Calculated properties

| formula | space group | system | functional | remark | result |
|---|---|---|---|---|---|
| amorphous Ga-Zn oxide (Ga:Zn = 5:1) | - | Ga atom (with a share of the trapped electrons; neighbours O at 1.90, 1.93 and 1.94 Å; nearest metal Ga at 2.63 Å; 1.68 Å from the defect) at an O vacancy (charge 0; the missing O was bonded to 3 Ga; nearest metals Ga at 1.6 Å, Ga at 1.7 Å, Ga at 2.3 Å, Ga at 3.2 Å and Ga at 3.3 Å) | DFT-r2SCAN | such values missed their lab check; a learned potential made the glass; includes a lasting rearrangement of the glass | quadrupole interaction constant C_Q of the ⁷¹Ga nucleus -15.9 MHz; η (EFG) 0.39 |
| (2×1)-reconstructed Ge(100) surface with each dimer atom capped by one H | - | O atom (in HO3Ru; bonded to H and Ru, and to Ge of the surface) of reacted RuO4 (split into GeHO3Ru (with GeH from the slab, on Ge) and O (on Ge)), adsorption density 0.78 nm⁻² | r2SCAN on r2SCAN+rVV10 geometries | other products may be lower | Bader charge on O in the ground state -1.12 e |
| amorphous SiO2 with 4.1 OH per nm² | - | band of the antisymmetric Si-C stretch of CH3 bonded to Si (mixed with the rock of CH3 bonded to Si; motion of the slab's own bonds; 2 modes per cell) at the reacting site after the step O-H* + SiMe3Cl → O-SiMe3* + HCl, 1.5 nm² cell | r2SCAN+rVV10 | such values missed their lab check in r2SCAN+rVV10; one small patch, and a learned potential made the glass; the product may have lower forms; less sure, as it couples to atoms that were held | intensity-weighted average harmonic wavenumber 691 cm⁻¹; harmonic frequency of the deuterated isotopologue (D replacing H) 560 cm⁻¹ |
| monoclinic Al7BN8 | Cm, monoclinic | Sc_Al, ordered compound, not a random alloy, Wyckoff site 4b, 4 × N at d_avg = 1.90 Å | DFT-r2SCAN | - | no. of unpaired electrons for defect charge +2 0.0; no. of unpaired electrons for defect charge 0 0.0; no. of unpaired electrons for defect charge -1 1; no. of unpaired electrons for defect charge -2 0.0; local magnetic moment on the Sc atom in charge state -1, within its PAW sphere 0.18 μ_B |
| a-Al2O3/ML-WSe2 | - | O dangling bond (backed by one Al) (charge -1; 1.4 Å into the amorphous Al2O3 from the interface; nearest its centre are O at 0.0 Å, H at 1.6 Å and Al at 1.7 Å) in a stack | PBEsol on HSE06+D3(BJ) geometries | atoms' shifts narrowly missed their lab check; one small model of the interface; includes a wider rearrangement of the stack; a bond of the stack has broken | defect-induced O 1s BE shift in the initial-state approximation (one atom, 0.0 Å from the defect center) -1.29 eV; defect-induced Al 2p BE shift in the initial-state approximation (one atom, 1.7 Å from the defect center) -0.19 eV; defect-induced Al 2p BE shift in the initial-state approximation (one atom, 1.8 Å from the defect center) 0.17 eV; defect-induced O 1s BE shift in the initial-state approximation (one atom, 2.3 Å from the defect center) 0.52 eV; defect-induced O 1s BE shift in the initial-state approximation (one atom, 2.5 Å from the defect center) -0.37 eV; defect-induced O 1s BE shift in the initial-state approximation (one atom, 2.7 Å from the defect center) -0.48 eV |
| rutile SnO2 | P42/mnm | N on O's site, net spin 2 μB at charge +3 and 1 μB at charge +2 | DFT-HSE06 | it has rearranged away from the named sites; one charge is never the lowest (negative U) | (+3/+2) level relative to the valence band maximum 0.75 eV; (+3/+2) level's depth below the conduction band minimum 2.11 eV |
| gaseous Si(CH2tBu)(OMe)3 | - | name: trimethoxy(neopentyl)silane | binary-encounter-Bethe (BEB) theory on G0W0 levels//ωB97X-D3(BJ) | not checked against measurements | electron-impact TICS at 100 eV 31.2 Å²; electron-impact TICS at 200 eV 25.1 Å²; electron-impact TICS at 500 eV 14.8 Å²; electron-impact TICS at 1000 eV 9.01 Å² |
| HZO (HfZrO4) | Pc, monoclinic | W_Hf-H_i complex, polar orthorhombic phase, Hf and Zr in alternate (001) planes, charge -1, C1 symmetry, local vibrational mode: the 2nd highest of 3 | PBEsol at r2SCAN's lattice | - | harmonic frequency 1408 cm⁻¹ |
| Al(C2H5)3Cl/D0_23-ZrAl3(110) (Al-terminated) | - | - | rev-vdW-DF2 | - | minimum bond length from adsorbed-species carbon to surface aluminum 2.45 angstrom; minimum bond length from adsorbed-species chlorine to surface aluminum 2.35 angstrom; maximum Al–C bond distance in the adsorbate 2.04 angstrom; longest C–C bond in the adsorbed species 1.54 angstrom; d(Al–Cl) in the adsorbate 2.38 angstrom |
| cubic ruthenium (Ru) | Fm-3m, cubic | shear plane (110), shear direction [1-10], remaining stresses zero | DFT-r2SCAN | past the first instability in r2SCAN | Cauchy shear stress at 29.8% shear strain 27.7 GPa; Cauchy shear stress at 31.5% shear strain 24.3 GPa |
| amorphous indium gallium zinc oxide with an atomic ratio of In:Ga:Zn = 5:1:3 | - | O atom (of a hydroxyl; neighbours In at 2.21 Å (which has 6 O), In at 2.24 Å (5 O), In at 2.37 Å (6 O); H at 0.992 Å; 0.99 Å from the defect) at interstitial H (charge +1; as a hydroxyl; nearest metals Ga at 2.5 Å, In at 2.6 Å, In at 2.6 Å, In at 2.9 Å and In at 3.1 Å) | r2SCAN ΔSCF | a learned potential made the glass; without the cell's charged background, about 0.2 eV higher per unit of positive charge | O 1s binding energy relative to the average for oxygen in the defect-free film 1.40 eV |
| alpha-SnO | P4/nmm | N on O's site next to a vacancy of O, charge -1, C1 but nearly C2 symmetry | PBEsol at r2SCAN's lattice | - | ⟨d(N–Sn)⟩ over 4 Sn neighbors of the defect N 2.179 angstrom |